* MgLu2S4 in Fd-3m, +2.4% biaxial strain in the (001) plane: PBE+D3(BJ) calculated bandgap 1.7 eV
* hexagonal AsB2N in P-6m2, on the lattice of B2NP: rev-vdW-DF2 D(E) averaged from about 0.2 eV below to about 0.2 eV above EF 0.011 states/eV per atom
* tetragonal Co2Ge2La in I4/mmm: DFT (PBEsol) ρ0λ along c 8.804 10⁻¹⁶ Ω m²
* cubic NaSbF6 (sodium hexafluoroantimonate(V)) in Fm-3m, +0.8% uniaxial strain along [110]: DFT (r2SCAN) (remark: doubtful) mh* (harmonic average over directions) 5.425 m_e
* hexagonal MoN2Nb in P-6m2: LAK D(E) averaged from about 0.2 eV below to about 0.2 eV above EF 0.426 states/eV per atom
* tetragonal CuO4Sn3 in P4mm, +3% biaxial strain in the (001) plane, other dimensions held: r2SCAN+rVV10 nearest-neighbor distance averaged over all atoms 2.150 angstrom, shortest Cu nearest-neighbour distance 1.980 angstrom, first-shell Cu bond distance (max.) 1.980 angstrom
* AgF2, sheet: hybrid DFT (HSE06) calculated bandgap 0.0 eV
* tetragonal Ga4Te in P-421c: DFT (PBEsol) D(E) averaged from about 0.2 eV below to about 0.2 eV above EF 0.439 states/eV per atom
* alpha-Fe2O3 in R-3c, no spin: DFT (LDA) D(E) averaged from about 0.4 eV below to about 0.4 eV above EF 1.269 states/eV per atom
* Gd2Co3Ga9 in Cmcm: PBE+U average volume per atom 16 Å³ per atom
* Cu2ZnSnS4 in I-4, +1.6% biaxial strain in the (001) plane: DFT (PBEsol) strain energy 2.432 meV/atom, average in-plane stress (tensile positive) 1.308 GPa
* rhombohedral BaHfS2 in R3m: DFT (PBEsol) D(E) averaged from about 0.2 eV below to about 0.2 eV above EF 0.600 states/eV per atom, average Fermi velocity 1.973 10⁵ m/s